Calculated properties

| formula | symmetry | observed | theory | E_f [eV per atom] |
|---|---|---|---|---|
| Pt₃Si | Pm-3m | Pt3Si (phase not stated): formation enthalpy -211 kJ/mol (298 K) | OFR2 | -0.30 |